{"compound": "orthorhombic GeS (100)/monoclinic Al2O3 (100) heterostructure", "method": "r2SCAN+rVV10 with HSE06 band edges", "valence-band offset (GeS minus Al2O3) [eV]": 2.64, "conduction-band offset (GeS minus Al2O3) [eV]": -2.31}